Calculated properties

1. Mg-doped Pbcn HfO2 (6.25 cat.% Mg) with compensating O vacancies on 3.12% of O sites, 0 GPa, Hf30Mg2O62 quasirandom supercell, single configuration: PBEsol (remark: not checked against measurements) ΔE relative to the polar Pca2_1 phase 88.9 meV per formula unit
2. P21/c monoclinic phase of ZrO2 with Ca dopants at 3.12% of cation sites and charge-neutralizing O vacancies at 1.56% of sites, 0 GPa, Zr31CaO63 quasirandom supercell, single configuration: HSE06 on r2SCAN+rVV10 geometries (remark: not checked against measurements) ΔE relative to the polar Pca2_1 phase -57.9 meV per formula unit
3. P42/nmc tetragonal Hf0.5Zr0.5O2 containing 6.25% scandium and 6.25% tantalum on the metal sites, 0 GPa, Hf14Zr14Sc2Ta2O64 quasirandom supercell, single configuration: PBEsol (remark: the same calculation in r2SCAN+rVV10 missed its lab check) ΔE relative to the polar Pca2_1 phase 52.1 meV per formula unit
4. non-polar Pbcn phase of HfO2 with 6.25% of the cations replaced by Ti, 0 GPa, Hf30Ti2O64 quasirandom supercell, single configuration: PBEsol (remark: not checked against measurements) ΔE relative to the polar Pca2_1 phase 43.7 meV per formula unit
5. P42/nmc tetragonal HfO2 containing 12.5% indium and 12.5% niobium on the metal sites, 0 GPa, Hf24In4Nb4O64 quasirandom supercell, single configuration: HSE06 on r2SCAN+rVV10 geometries (remark: the same calculation in r2SCAN+rVV10 missed its lab check; the tetragonal cell is distorted, and is tetragonal only on average) ΔE relative to the polar Pca2_1 phase 38.9 meV per formula unit
6. yttrium and tantalum co-doped ZrO2, antipolar orthorhombic phase (Pbca), at 3.12% and 3.12% of cation sites, respectively, 0 GPa, Zr30YTaO64 quasirandom supercell, single configuration: r²SCAN (remark: not checked against measurements) ΔE relative to the polar Pca2_1 phase -10.3 meV per formula unit
7. tetragonal (P42/nmc) HfO2 doped with 6.25 at.% Ce (cation basis), 0 GPa, Hf30Ce2O64 quasirandom supercell, single configuration: r2SCAN+rVV10 (remark: this method missed its lab check) ΔE relative to the polar Pca2_1 phase 67.2 meV per formula unit
8. Cd-doped tetragonal (P42/nmc) Hf0.5Zr0.5O2 with Cd on 6.25% of cation sites and compensating vacancies on 3.12% of O sites, 0 GPa, Hf15Zr15Cd2O62 quasirandom supercell, single configuration: LDA (remark: the same calculation in r2SCAN+rVV10 missed its lab check; the tetragonal cell is distorted, and is tetragonal only on average) ΔE relative to the polar Pca2_1 phase -14.0 meV per formula unit
9. Sc-doped Pbcn HfO2 (6.25 cat.% Sc) with compensating O vacancies on 1.56% of O sites, 0 GPa, Hf30Sc2O63 quasirandom supercell, single configuration: r²SCAN (remark: not checked against measurements) ΔE relative to the polar Pca2_1 phase 40.4 meV per formula unit
10. Hf0.5Zr0.5O2 + 18.8 at.% Bi (cation basis), orthorhombic Pbca, antipolar, with 4.69% of O sites empty to balance the dopant charge, 0 GPa, Hf13Zr13Bi6O61 quasirandom supercell, single configuration: PBEsol (remark: not checked against measurements) ΔE relative to the polar Pca2_1 phase 8.0 meV per formula unit
11. dual cation-doped m-ZrO2 (P21/c) with Al on 12.5% and Ti on 6.25% of cation sites and charge-compensating vacancies on 3.12% of O sites, 0 GPa, Zr26Al4Ti2O62 quasirandom supercell, single configuration: r²SCAN (remark: not checked against measurements) ΔE relative to the polar Pca2_1 phase -54.0 meV per formula unit
12. ZrO2:Ce (12.5 cat%) in the monoclinic P21/c phase, 0 GPa, Zr28Ce4O64 quasirandom supercell, single configuration: LDA (remark: not checked against measurements) ΔE relative to the polar Pca2_1 phase -11.8 meV per formula unit
13. antipolar orthorhombic (Pbca) HfO2 with Ti on 12.5% of the cation sites, stress-free, one quasi-random Hf28Ti4O64 cell: r²SCAN (remark: not checked against measurements) ΔE relative to the polar Pca2_1 phase -9.6 meV per formula unit
14. non-polar orthorhombic (Pbcn) Hf0.5Zr0.5O2 with Al on 12.5% of the cation sites and Ta on 12.5% of the cation sites, stress-free, one quasi-random Hf12Zr12Al4Ta4O64 cell: HSE06 on r2SCAN+rVV10 geometries (remark: not checked against measurements) ΔE relative to the polar Pca2_1 phase -37.1 meV per formula unit
15. dual cation-doped m-Hf0.5Zr0.5O2 (P21/c) with La on 3.12% and Al on 3.12% of cation sites and charge-compensating vacancies on 1.56% of O sites, 0 GPa, Hf15Zr15LaAlO63 quasirandom supercell, single configuration: LDA (remark: not checked against measurements) ΔE relative to the polar Pca2_1 phase -25.0 meV per formula unit
16. m-phase ZrO2 (P21/c) containing scandium at 12.5% and tantalum at 12.5% of all cations, 0 GPa, Zr24Sc4Ta4O64 quasirandom supercell, single configuration: r2SCAN+rVV10 (remark: not checked against measurements) ΔE relative to the polar Pca2_1 phase -36.3 meV per formula unit